MgLa2Pd2 [P4/mbm], neutral Pd-site vacancy (VPd), cell size N_atoms = 30 | HSE12s | density of states within about 0.4 eV of the Fermi level 0.621 states/eV per atom
β-ZrSi [Cmcm] | DFT-PBEsol | density of states within about 0.4 eV of the Fermi level 0.332 states/eV per atom